Co2 Ni2 Pd1 (space group C2/m, No. 12) was studied in r2SCAN meta-GGA, where its lowest optical phonon at the zone centre (negative if imaginary) equals 161.8 cm⁻¹.